Simulation summary

rubidium cadmium tin chloride (Rb2CdSnCl6) (No. 148)
functional: PET-OMAD-S (machine-learned potential)
atomic volume: 30 Å^3/atom

strontium titanium fluoride (SrTiF5) (No. 15), at 3 GPa
functional: r²SCAN+D3(BJ)
atomic volume: 14 Å^3/atom

Y4Pd3PtBi4 (P-43m)
functional: PET-OMat-S (machine-learned potential)
atomic volume: 26 Å^3/atom

HfZrSSe3 (No. 1)
functional: PET-OMat-S+D3(BJ) (machine-learned potential)
atomic volume: 24 Å^3/atom

AuNiTe2 (R-3m)
functional: SevenNet-l3i5 (machine-learned potential)
atomic volume: 22 Å^3/atom

YSc2Au3 (P4/mmm)
functional: r²SCAN+rVV10
atomic volume: 20 Å^3/atom

B2 TiAl (No. 221)
functional: HSE06 hybrid DFT
atomic volume: 16 Å^3/atom

Mg2Zn3S2Se3 (No. 160)
functional: r2SCAN meta-GGA
atomic volume: 23 Å^3/atom

GeSiO4 (No. 109), -1% uniaxial strain along [110]
functional: r2SCAN meta-GGA
atomic volume: 9 Å^3/atom

Mg3Sb2O8 (No. 166)
functional: OFR2
atomic volume: 12 Å^3/atom

CsRbLiInH6 (No. 156)
functional: r²SCAN+SOC
atomic volume: 17 Å^3/atom

titanium germanide (TiGe) (No. 194)
functional: AM05
atomic volume: 17 Å^3/atom